DFT-PBEsol gives a sheet of V<sub>2</sub>MoO<sub>8</sub> (+0.5% uniaxial strain along a shortest lattice vector) (remark: doubtful) an electron affinity of 7.17 eV.
WC gives ZrHfCN [R3m] a density of states within about 0.2 eV of the Fermi level of 0.243 states/eV per atom and a mean Fermi velocity of 8.361 10⁵ m/s.
PBE+U predicts that Na2Mn2F7 [Imm2] has a volume of 13.9 Å³/atom.
DFT-r2SCAN predicts that ZnSnO<sub>2</sub> [P4mm, #99] has a calculated band gap of 1.88 eV.
HSEsol predicts that MgSc<sub>6</sub>HfO<sub>12</sub> [C2, #5] has a calculated band gap of 5.28 eV.
PET-MAD-S 1.6 (machine-learned potential) predicts that Ag2NiSn [F-43m] (-1.5% uniaxial strain along [001], other dimensions held) has an energy relative to the unstrained cell of 1.359 meV/atom and a uniaxial stress, positive in tension of -1.801 GPa.
DFT-PBE predicts that ordered Mn<sub>3</sub>Al<sub>0.5</sub>Ga<sub>0.5</sub>C [Fm-3m, #225] has a volume of 11.1 Å³/atom.
DFT-PBE gives ScAlO<sub>3</sub> [Cm, #8] (-2.4% uniaxial strain along [001]) a mean electron effective mass of 0.82 m_e.
DFT-PBEsol predicts that GaB<sub>2</sub>N<sub>2</sub>P [P3m1, #156] (remark: without LO-TO splitting) has a highest zone-center phonon frequency of 993 cm-1.
PBE+D3 gives AlSb [F-43m, #216] a hole mass (harmonic mean over directions) of 0.176 m_e. When AlSb (F-43m) is measured, the hole mass is 0.4 m_e.
PET-MAD-S 1.6 (machine-learned potential) predicts that BaCdW<sub>2</sub>O<sub>8</sub> [I-4, #82] has an elastic constant C44 of 0.39 GPa and a Poisson's ratio (Hill average) of 0.449.
SevenNet-0 (machine-learned potential) predicts that ordered SnS<sub>0.5</sub>Se<sub>0.5</sub> [P4/mmm, #123] (-1.6% uniaxial strain along [100]) has a lowest optical phonon at the zone centre (negative if imaginary) of -120.8 cm⁻¹.